PdPt3Cu4 [Im-3m, No. 229] / RPA@r2SCAN / formation energy referenced to the Pm-3m phases of PdCu and PtCu -28.74 meV/atom
Pd3PtCu4 [Im-3m] / DFT-HSE06 (remark: doubtful: it includes the strain energy of another functional's geometry) / formation energy referenced to the Pm-3m phases of PdCu and PtCu -5.279 meV/atom
PdPtCu2 [P4/mmm] / HSE12s (remark: doubtful: it includes the strain energy of another functional's geometry) / formation energy referenced to the Pm-3m phases of PdCu and PtCu -8.084 meV/atom